Calculated properties

r2SCAN predicts that tetragonal Mn$_2$FeAlC in #123 has an average Bader charge of Mn of 0.43 e, an average Bader charge of Fe of 0.17 e, an average Bader charge of Al of 0.57 e and an average Bader charge of C of -1.61 e.